1. clean InP (110), reaction Zn (adatom) + In (top layer) → Zn (top layer) + In (adatom) (incorporation of an adatom), 1.47 nm² cell: r2SCAN+rVV10 Bader charge of the Zn atom (as an adatom) 0.25 e, Bader charge of the Zn atom (in the top layer) 0.63 e
2. ZnF2 (110) surface, top Zn atom (originally bonded to 5 F) carrying 2 CH3COO (the surface has 2 F fewer), 1.65 nm² cell: r2SCAN+rVV10 (remark: a state may be metastable) Bader charge of the Zn atom 1.50 e, total Bader charge of the ligands -1.32 e, outward displacement of the Zn atom 0.14 Å, length of the Zn atom's shortest bond to the surface 2.03 Å, number of the Zn atom's remaining bonds to the surface 4